Computed values

perovskite superlattice with BaTiO3 and BaZrO3 layered parallel to the (111) plane, 3 and 1 cation planes in turn, stress-free, space group Cm; r2SCAN+rVV10 (remark: not checked against measurements; functionals give different space groups); maximum O displacement from the ideal position 0.09 Å